Computed values

* reaction WH<sub>2</sub>F<sub>3</sub>(g) → WH<sub>2</sub>F<sub>2</sub>(g) + F(g): PBE0-D3(BJ)//ωB97X-D3(BJ) (remark: not checked against measurements; a ground state's spin is unsure) bond dissociation energy at 0 K 4.68 eV
* amorphous oxide of In and Ga in the atomic ratio 3:1, O atom (bonded to 3 In; 2.90 Å from the defect) at an O vacancy holding two H (charge +2; as one H on metal and a hydroxyl; the missing O was bonded to 1 In and 2 Ga; nearest metals In at 1.8 Å, Ga at 1.8 Å, Ga at 2.7 Å, Ga at 2.9 Å and Ga at 3.5 Å): r2SCAN meta-GGA (remark: such values missed their lab check; a learned potential made the glass) quadrupole coupling C_Q of ¹⁷O -2.86 MHz, field-gradient asymmetry η 0.53
* gas-phase reaction SiH3OCH(CH2N(CH3)2)(CH3) → SiH3OCH(CH2NCH3)(CH3) + CH3: r2SCAN+rVV10//PBE0-D3(BJ) (remark: not checked against measurements) reaction enthalpy at 298 K 293.0 kJ/mol
* Si2H6 adsorbed on hydroxylated hexagonal La2O3(0001), with 10.0 OH per nm², coverage 0.83 per nm², intact: r2SCAN+rVV10 (remark: one of several forms of this termination; the surface is metastable, as it has a lower form) vacuum level shift on adsorption 0.21 eV
* PH<sub>3</sub> adsorbed on a bare AlN(10-10) slab, coverage 1.08 per nm², intact: rev-vdW-DF2//r2SCAN+rVV10 (remark: not checked against measurements) adsorption energy (negative if bound) -1.04 eV
* gaseous InCl2(NC4H8), name: dichloro(pyrrolidino)indium: ωB97M-V//ωB97X-D3(BJ) (remark: not checked against measurements; the ion is at best metastable) adiabatic ionization energy 7.72 eV
* aqueous cleavage of the Si-H bond of SiH-H on an edge of a ten-atom cage cut from silicon and capped with H, as on a (100) face (a cluster model of silicon) by HF, 3 further explicit waters, etchant at 1 mol/L, associative path: LC-ωPBE-D3(BJ)/SMD//B3LYP-D4 (remark: this method missed its lab check) Gibbs energy barrier at 25 °C (largest rise from the reactants or any minimum reached first) 85.7 kJ/mol, log10 of the Eyring rate per bond in s⁻¹ (25 °C, 1 mol/L of etchant) -2.2
* Cu (Fm-3m), interstitial boron at an extrinsic stacking fault (ESF) on the (111) plane: r2SCAN meta-GGA Bader charge of B (on the lowest site in the fault) -0.25 e, distance from B to its nearest atom (on the lowest site in the fault) 1.937 Å, Bader charge of B (far from the fault) -0.25 e, distance from B to its nearest atom (far from the fault) 1.941 Å, relaxation volume (far from the fault) 10.3 Å³
* amorphous In-Ga-Zn-O (In:Ga:Zn = 4:2:3), In atom (bonded to 5 O; to 6 O without the defect; 2.74 Å from the defect) at an O vacancy (charge +2; the missing O was bonded to 3 In and 1 Ga; nearest metals In at 2.0 Å, In at 2.4 Å, In at 2.7 Å, Ga at 2.9 Å and In at 3.2 Å): r2SCAN meta-GGA (remark: not checked against measurements; a learned potential made the glass; without the cell's charged background, about 0.2 eV higher per unit of positive charge; with the core hole its sign may differ) initial-state In 1s binding-energy shift (relative to its element's mean in the defect-free film) 0.48 eV, initial-state In 1s binding-energy shift (relative to the same atom without the defect) 0.14 eV
* amorphous SiO<sub>2</sub> (low density), one H2O molecule, at one cell's lowest site, centred 2.69 Å from the nearest atom of the undisturbed glass, closest contact H to O 2.11 Å, at rest: r2SCAN+rVV10 (remark: the glass is a bond-switching model) Bader charge of the molecule 0.00 e, longest bond length in the molecule 0.968 Å, largest displacement of an atom of the glass 0.19 Å, strain energy of the glass 0.09 eV
* surface reaction CCHCHC(C)CHC_ads → CCHCHCCHC_ads + C<sub>ads</sub> over Ir(111): harmonic transition-state theory on r2SCAN+rVV10//rev-vdW-DF2 (remark: the same calculation in rev-vdW-DF2 missed its lab check on barriers; the saddle is mainly another motion than the bond's breaking) log10 of the forward rate constant in s⁻¹ (200 °C) -1.8, log10 of the forward rate constant in s⁻¹ (300 °C) 0.8, log10 of the forward rate constant in s⁻¹ (400 °C) 2.6, log10 of the backward rate constant in s⁻¹ (300 °C, per site at unit coverages) 0.1
* O vacancy near the interface of SiO<sub>2</sub> on polar 4H-SiC surfaces, 0.9 Å into the amorphous SiO2 from interface 1, the Si face, (0001), of 4H-SiC against SiO2, at a site bonded to 2 Si: HSE06 hybrid DFT (remark: one site in one model) net spin moment (charge state +2) 0.00 μB, shortest distance across the vacancy, Si-Si (charge state +2) 4.43 Å
* amorphous In-Ga-Zn-O (In:Ga:Zn = 1:4:1), O atom (neighbours Ga at 1.82 Å (which has 4 O), Ga at 1.85 Å (4 O), Zn at 2.05 Å (5 O); 2.32 Å from the defect) at interstitial H (charge 0; as H on metal; nearest metals Zn at 1.7 Å, Ga at 2.1 Å, Ga at 2.6 Å, Ga at 2.7 Å and Ga at 3.1 Å): r2SCAN meta-GGA (remark: a learned potential made the glass; this form is never the stable one in HSE06) isotropic ¹⁷O hyperfine coupling -40.8 MHz, principal ¹⁷O hyperfine value (smallest in size) -24.8 MHz, principal ¹⁷O hyperfine value (middle in size) -24.9 MHz, principal ¹⁷O hyperfine value (largest in size) -72.9 MHz
* aqueous cleavage of the Ga-O bond of [Ga(OH)3-OSi(OH)3]⁻ (a cluster model of a silicate of Ga) by acid hydrolysis with H3O⁺, 3 further explicit waters, etchant at 1 mol/L, hydrolysis: ωB97M-V/SMD//B3LYP-D4 (remark: this method missed its lab check; the change with temperature is unreliable; the metal has fewer neighbors than in many solids, so may react far more easily than its film; the metal may hold too few waters; ωB97M-V's barriers on metals are below measured ones; forms with a further bridge, which can be much lower, were left out) Gibbs energy barrier at 80 °C (largest rise from the reactants or any minimum reached first) 32.9 kJ/mol, log10 of the Eyring rate per bond in s⁻¹ (80 °C, 1 mol/L of etchant) 8.0, Gibbs energy barrier at 160 °C (largest rise from the reactants or any minimum reached first) 37.9 kJ/mol, log10 of the Eyring rate per bond in s⁻¹ (160 °C, 1 mol/L of etchant) 8.4
* reaction of the HF<sub>2</sub>⁻ anion with GeCl(OH)<sub>2</sub>–OGeH<sub>3</sub> (model compound for GeO<sub>2</sub>) that cleaves the Ge–O linkage in water, 3 further explicit waters, etchant at 1 mol/L, associative path: ωB97M-V/SMD//B3LYP-D4 (remark: this method missed its lab check) Gibbs energy barrier at 25 °C (largest rise from the reactants or any minimum reached first) 30.2 kJ/mol, log10 of the Eyring rate per bond in s⁻¹ (25 °C, 1 mol/L of etchant) 7.5, log10 of the second-order Eyring rate constant per bond in L mol⁻¹ s⁻¹ (25 °C, dilute limit) 8.2
* clean Mo(110) surface, O atom (bonded to H and C, and to Mo of the surface) of intact adsorbed EtCOOH, coverage 0.89 per nm²: r2SCAN+rVV10 bond length O-H 0.97 Å, bond length O-C 1.44 Å, bond length O-Mo (to the surface) 2.24 Å, height above the adsorbate-free surface's top heavy atom 2.2 Å